DFT results

Crystal & Symmetry & Case & Functional & Remark & Result \\
\hline
neutral aqueous hydrolysis of Ge(OH)$_3$-F at the Ge–F bond & - & +3 explicit H2O, pure H2O, associative & DLPNO-CCSD(T)/CBS//B3LYP-D4 plus ωB97M-V/SMD solvation & this method missed its lab check & complexation free energy at 25 °C (reactant complex minus separated reactants) 11.7 kJ/mol; G(TS1) − G(separated reactants) for Ge–O formation at 25 °C 22.3 kJ/mol; ΔG(INT1, adduct) at 25 °C relative to separated reactants 13.7 kJ/mol; ΔG(IM2) relative to isolated reactants (adduct, T = 25 °C) 35.9 kJ/mol; free energy of the third transition state (Ge-F bond breaking) with respect to the isolated reactants at 25 °C 49.2 kJ/mol; G$_{rel}$ of the product complex (25 °C, reference: infinitely separated reactants) 22.9 kJ/mol \\
amorphous InGaZnO4 & - & O atom (bonded to 1 In, 1 Ga and 1 Zn; to 1 In and 2 Ga without the defect; 1.50 Å from the defect) at interstitial H (charge -1; as a hydroxyl; nearest metals Ga at 2.2 Å, Ga at 2.5 Å, Ga at 2.7 Å, Zn at 2.8 Å and In at 3.0 Å) & LAK on r²SCAN geometries & such values missed their lab check; a learned potential made the glass; metals trap two of the electrons, and in HSE06 such forms are almost never as stable as charge +1; includes a lasting rearrangement of the glass & C_Q(¹⁷O) 3.43 MHz \\
gaseous Y(OMe) & - & name: methoxoyttrium & ωB97M-V without VV10//ωB97X-D3(BJ) & - & permanent electric dipole moment 0.49 D \\
bare, siloxane-bridged (0001) surface of α-quartz SiO$_2$ & - & reaction BCl3 → BCl2* + Cl* (dissociative adsorption), in-plane supercell area of 1.44 nm² & HSE06-D3(BJ)//r²SCAN+rVV10 with a ωB97M-V cluster correction & not checked against measurements; may be largely strain & E(product) − E(separated reactants) 2.60 eV \\
Al at the position of one Hf atom in amorphous HfO$_2$ between Ru(0001) electrodes & - & mixed O/Ru site (5 O, 3 Ru), 2.6 Å from the electrode's outermost plane at interface 1, 10.5×10¹³ cm⁻² & r2SCAN & one site in one model; includes another atom's leaving its site; includes a wider rearrangement of the stack; not checked against measurements & E$_f$(E$_F$ = electrode Fermi level) vs. fcc Al and hcp Hf 1.44 eV \\
wurtzite ZnO & - & Cu–vacancy complex (CuZn–VZn), charge -1, spin 1, about Cs symmetry, nucleus: O with 1 Cu at 1.93 Å and 3 Zn at 1.96 to 2.00 Å, 1.93 Å from the atom with the most spin & r²SCAN on HSE06 geometries & in a test radical the isotropic part was over 25% off the all-electron value & ¹⁷O isotropic hyperfine coupling constant -10.4 MHz; electron–nuclear dipolar coupling constant T for ¹⁷O (A∥ = A$_{iso}$ + 2T) 4.49 MHz \\
zinc-blende GaP & F-43m & As on P's site, neutral, 1e20 defects/cm³ & HSE06 (partly with r²SCAN force constants) + T-matrix and Boltzmann transport & the same calculation in r2SCAN missed its lab check & phonon thermal conductivity k$_{ph}$ at 300 K for a Casimir length of 20 nm 7.63 W m⁻¹ K⁻¹; phonon thermal conductivity k$_{ph}$ at 300 K for a Casimir length of 100 nm 18.7 W m⁻¹ K⁻¹; phonon thermal conductivity k$_{ph}$ at 300 K for a Casimir length of 1000 nm 41.9 W m⁻¹ K⁻¹ \\
aqueous Si–H oxidation of SiH$_2$F-H with H$_2$O$_2$ as the oxidant & - & 3 additional explicit waters, etchant concentration 1 mol L⁻¹, via a stepwise oxidation mechanism, not the lowest route located & r²SCAN-D4/SMD//B3LYP-D4 & this method missed its lab check; rough, as a constrained structure stands in for a saddle & ΔG‡(25 °C, largest rise from reactants or any earlier minimum) 60.4 kJ/mol \\
LiF(100) & - & reaction Li* + F* + Hacac(g) → Li vacancy + Li(acac)(g) + HF(g) at a top Li atom (originally bonded to 5 F), 1.18 nm² cell & rev-vdW-DF2//r²SCAN+rVV10 & r2SCAN+rVV10 missed its lab check on which materials etch & overall reaction energy per atom removed 3.17 eV \\
Si-terminated tetragonal WSi$_2$(112) with one W atom 1.2 Å below the surface replaced by Hf & - & - & RPBE on rescaled rev-vdW-DF2 geometries & the same calculation in rev-vdW-DF2 missed its lab check on pure metals & substitution energy of Hf for W relative to bulk Hf and bulk W -0.16 eV; E$_{segr}$ from a like site at 5.1 Å depth to this site (negative if exothermic) -0.56 eV \\
a-TiO$_2$ slab with 4.1 surface OH per nm² & - & reaction O-H* + HfCp(OMe)3 → O-Hf(OMe)3* + CpH (HfCp(OMe)3 = (cyclopentadienyl)trimethoxohafnium), A = 1.46 nm² per cell & r²SCAN+rVV10 & one patch of a glass that a learned potential made & net Bader charge of the reacting O atom at the TS -1.19 e; net Bader charge of the reacting H atom at the TS 0.42 e; net Bader charge of the reacting Hf atom at the TS 2.66 e \\
Ru replacing Al at the coincidence interface between RuAl(110) and Ti(0001) & - & one antisite defect in every 1.26 nm², 10:18 surface cells coincident, 5.3° twist, Ti lattice strained by -2.2% and -4.2% & r2SCAN & this method missed its lab check; an idealized interface, with no sites tried inside the Ti; a lower structure may exist; a lower, rearranged form isn't counted; the conductor would break within itself first & Rice–Wang change in W$_{sep}$ per antisite atom for the antisite on the Ti-side fracture surface (negative if embrittling) 1.44 eV; change in the work of separation per area (antisite atom on the Ti fracture surface) 0.18 J/m² \\
perovskite SrTiO$_3$ with 1 Zn_Ti and 2 Ta_Ti substitutions in 4 formula units & - & lowest arrangement found, stress-free, space group P-1, pseudocubic axes a ≤ b ≤ c, single domain at 0 K and fixed strain & LDA & the same calculation in r2SCAN+rVV10 missed its lab check; functionals disagree over twofold along one direction; functionals disagree on whether it's polar; omits the quantum motion that keeps real SrTiO3 non-polar & average static dielectric constant 148; static dielectric constant along a 122; static κ along the b axis 187; ε$_c$(0) 135 \\
the reaction MoO(Cp)* → MoO* + (Cp)* on Mo(321) & - & - & harmonic transition-state theory on RPBE//rev-vdW-DF2 & - & 200 °C forward rate constant, log10(k/s⁻¹) 9.7; 300 °C forward rate constant, log10(k/s⁻¹) 10.2; 400 °C forward rate constant, log10(k/s⁻¹) 10.6; common logarithm of the rate constant of the back reaction in s⁻¹ per site, at 300 °C and unit coverages 4.3 \\
c-Si & - & interstitial N ($\mathrm{N_{i}}$), charge 0, spin 1/2, about Cs symmetry, nucleus: Si with 1 N at 1.77 Å and 3 Si at 2.33 to 2.46 Å, 3.01 Å from the atom with the most spin & r²SCAN on HSE06 geometries & the isotropic part lacks core polarization & isotropic HFCC of ²⁹Si -58.6 MHz; ²⁹Si anisotropic hyperfine parameter b (with A∥ = a + 2b) -1.39 MHz \\
YNi2Si2 & I4/mmm & r2SCAN structure & r²SCAN + Boltzmann transport with a constant mean free path & not checked against measurements & three-axis-averaged transverse orbital Δρ/ρ(0) at Bℓ = 100 T nm (ℓ the mean free path) 0.84 %; three-axis-averaged transverse orbital Δρ/ρ(0) at Bℓ = 1000 T nm (ℓ the mean free path) 22 %; orbital Δρ$_∥$/ρ$_0$ averaged over three axes at Bℓ = 100 T·nm 0.41 %; orbital Δρ$_∥$/ρ$_0$ averaged over three axes at Bℓ = 1000 T·nm 9.9 % \\